## Mg₄STe₃ in R3m
rMS-RPBEl results
ΔE_f: -1.0 eV/atom

## Ga₇As₆Sb in R3m
BEEF-vdW results
ΔE_f: -0.3 eV/atom